DFT results

formula & space group & functional & remark & ΔH$_{mix}$ relative to NiSi$_2$ (Fm$\bar{3}$m) and PtSi$_2$ (Fm$\bar{3}$m) [meV/atom] \\
\hline
NiPt3Si8 & Pm-3m & r2SCAN & doubtful & 21.82 \\